DFT results

[r2SCAN+U shifted to the HSE06 gap] Co3O2F4 (P21/c): long-wavelength index of refraction = 2.09, optical permittivity ε_opt = 4.38, refractive index at 589 nm = 2.37, birefringence in the long-wavelength limit = 0.300, 589 nm birefringence = 0.523, direct optical absorption onset E_onset at 1 μm⁻¹ = 2.52 eV
[DFT-r2SCAN] monoclinic ordered ScPtIn1.5Al0.5 (Cm): density of states at the Fermi level with spin-orbit coupling = 0.40 per eV per atom
[DFT-HSE06] monoclinic Ca1 Cl6 Cs2 Cu2 (C2/m): theoretical energy band gap = 4.33 eV
[DFT-r2SCAN] tetragonal Ir1 Sr1 Zn3 (P4/nmm): absorptive part ε_2 of the interband dielectric function averaged from 800 to 2500 nm = 10
[DFT-r2SCAN] orthorhombic Ni3 Sc2 Zn4 (Fmmm): ω_p = 3.68 eV, r.m.s. Fermi speed = 4.25 ×10⁵ m/s, bulk resistivity × electron mean free path = 17.2 ×10⁻¹⁶ Ω m², minimum plasma energy ħω_p = 2.59 eV, ω_p,max = 5.05 eV, resistivity–mean free path product along the best axis = 9.91 ×10⁻¹⁶ Ω m²
[DFT-r2SCAN] hexagonal Si1 Ta1 Tc1 (P-62m): ω_p = 2.80 eV, r.m.s. Fermi speed = 2.45 ×10⁵ m/s, bulk resistivity × electron mean free path = 17.5 ×10⁻¹⁶ Ω m², minimum plasma energy ħω_p = 2.34 eV, ω_p,max = 3.55 eV, resistivity–mean free path product along the best axis = 14.0 ×10⁻¹⁶ Ω m²
[r2SCAN+rVV10 shifted to the HSE06 gap] triclinic C15H13NO4 (P-1): direct optical absorption onset E_onset at 1 μm⁻¹ = 3.52 eV, theoretical energy difference ΔE (absorption onset minus band gap) = 0.02 eV, direct optical absorption onset E_onset at 10 μm⁻¹ = 3.55 eV, direct absorption coefficient at 589 nm = 0.00 per μm, ideal solar cell efficiency for a 0.5 μm thick absorber with direct absorption only = 1.2 %
[DFT-r2SCAN] tetragonal Ca2 La1 N1 Si1 (P4/mmm): cell volume per atom = 23.0 Å³/atom
[r2SCAN+rVV10] triclinic C10H22Br2N4O2 (P-1): number of 2p electrons per nitrogen atom in filled states = 3.6, occupied N 2p band center relative to the valence band maximum = -6.46 eV, number of 4p electrons per bromine atom in filled states = 5.7, occupied Br 4p band center relative to the valence band maximum = -0.24 eV
[DFT-r2SCAN] tetragonal Ge4 Ir1 Sr2 Zn3 (P-4m2): density of states at the Fermi energy = 0.43 per eV per atom
[DFT-r2SCAN] monoclinic Ga2 La2 Si1 (C2/m): enthalpy of formation = -0.76 eV per atom
[DFT-r2SCAN] orthorhombic Al4 Ba1 Pd1 (Cmcm): interband part of Im ε(ω) at a photon energy of 3 eV = 11, interband part of Im ε(ω) at a photon energy of 5 eV = 5.5